HgRb4S3 (space group Cc) / r2SCAN+rVV10 / average volume of rubidium atoms by Bader partitioning 29.1 Å3 / average volume of mercury atoms by Bader partitioning 26.5 Å3 / average volume of sulfur atoms by Bader partitioning 40.3 Å3
GaNbGe (space group Cmcm) / DFT (r2SCAN) / formation enthalpy -0.35 eV per atom
ZnAgCa2 (space group Amm2) / DFT (r2SCAN) / V_zz at the Ag nucleus 6.00 ×10²¹ V/m² / Ag quadrupolar asymmetry parameter η_Q 0.90 / V_zz at the Zn nucleus 3.02 ×10²¹ V/m² / Zn quadrupolar asymmetry parameter η_Q 0.23 / unsigned quadrupole coupling constant (QCC) of Zn 8.91 MHz / highest ν_NQR(Zn) 2.65 MHz
Pu2AcLiN4 (space group Cmcm) / DFT (r2SCAN) / magnetic moment per atom 1.00 μ_B/atom